First-principles data

With HSE06 on r2SCAN geometries (VASP), we obtain for Si_Ge at the ISF on the (111) plane in Ge [Fd-3m] (charge q = 0, vs. the same site in the bulk crystal) (remark: not checked against measurements) a site energy at 0.4 Å from the fault center (hexagonal stacking) of 0.003 eV, a site energy at 2.9 Å from the fault center (hexagonal stacking) of 0.007 eV and a relative energy of the site with local cubic stacking at a distance of 3.7 Å from the middle of the fault of -0.004 eV.